Simulation summary

Q: What does HSEsol give for PtHfSe4 [C2/m, no. 12] (-1% biaxial strain parallel to (100))?
A: The computed smallest direct gap is 1.076 eV.